Simulation summary

According to r²SCAN, LiAcCrH6 (P-6m2) has a magnetization of 0.35 T and a spin polarization P at the Fermi energy of 28 %.

According to r²SCAN, orthorhombic Cr-Ni-Pt compound Cr2Ni3Pt3 (Pmmm) has a magnetization of 0.50 T and a spin polarization P at the Fermi energy of 90 %.

According to r²SCAN, rhombohedral Sc-Nb-Fe compound Sc2NbFe9 (R-3m) has a magnetization of 1.26 T and a spin polarization P at the Fermi energy of -24 %.

At the r2SCAN+U level, tetragonal potassium magnesium chromium fluoride K2MgCrF6 (I4/mmm) shows a magnetization of 0.34 T.

At the r²SCAN level, triclinic RhKHF6 (P1) shows a magnetization of 0.096 T.

At the r²SCAN level, Ni3Pt2 (Pm) shows a magnetization of 0.59 T and a spin polarization P at the Fermi energy of -55 %.

At the r2SCAN+U level, triclinic cadmium iron neptunium oxide Cd2FeNpO6 (P-1) shows a magnetization of 0.45 T.

At the r2SCAN+U level, triclinic rubidium copper cobalt fluoride Rb2Cu3CoF12 (P-1) shows a magnetization of 0.089 T.

At the r²SCAN level, tetragonal Mn-Pd-Ag compound MnPd14Ag (P4/mmm) shows a magnetization of 0.41 T and a spin polarization P at the Fermi energy of -37 %.

At the r2SCAN+rVV10 level, tetragonal lanthanum scandium antimonide LaScSb (P4/nmm) shows a magnetization of 0.13 T and a spin polarization P at the Fermi energy of 58 %.

At the r²SCAN level, tetragonal Ti-Co-Au compound Ti4CoAu (P4/mmm) shows a magnetization of 0.060 T and a spin polarization P at the Fermi energy of 4 %.

According to r²SCAN, tetragonal strontium tin fluoride Sr5Sn3F (I4/mcm) has a magnetization of 0.035 T and a spin polarization P at the Fermi energy of -43 %.

At the r2SCAN+U level, monoclinic sodium scandium molybdenum oxide Na2Sc2MoO6 (C2/m) shows a magnetization of 0.17 T.

At the r2SCAN+rVV10 level, monoclinic strontium gold vanadium telluride SrAuVTe3 (P21/m) shows a magnetization of 0.15 T and a spin polarization P at the Fermi energy of 85 %.

According to r²SCAN, cubic rubidium potassium zinc fluoride Rb4KZn3F12 (Im-3m) has a magnetization of 0.038 T and a spin polarization P at the Fermi energy of -100 %.

According to r2SCAN+U, rhombohedral lithium cobalt manganese chloride Li2CoMnCl6 (R3) has a magnetization of 0.12 T.

According to r2SCAN+U, triclinic KFe(HSO4)(SO4)·2H2O (P1) has a magnetization of 0.22 T.

According to r²SCAN, U2ReSi3 (P63/mmc) has a magnetization of 0.35 T and a spin polarization P at the Fermi energy of 81 %.

According to r²SCAN, monoclinic La-Mg-In compound La3MgIn3 (C2/m) has a magnetization of 0.029 T and a spin polarization P at the Fermi energy of 34 %.

At the r2SCAN+rVV10 level, Ba3MnAmS6 (R-3c) shows a magnetization of 0.41 T and a spin polarization P at the Fermi energy of 100 %.

At the r2SCAN+rVV10 level, Cs3Ca2US6 (C2/m) shows a magnetization of 0.033 T.

According to r²SCAN, orthorhombic strontium zinc scandium oxide Sr2ZnScO5 (Cmc21) has a magnetization of 0.097 T and a spin polarization P at the Fermi energy of -99 %.

At the r²SCAN level, Sc6Ga2N (Fm-3m) shows a magnetization of 0.077 T and a spin polarization P at the Fermi energy of -4 %.

According to r2SCAN+rVV10, rhombohedral rubidium scandium plutonium sulfide Rb4ScPu3S8 (R-3m) has a magnetization of 0.40 T.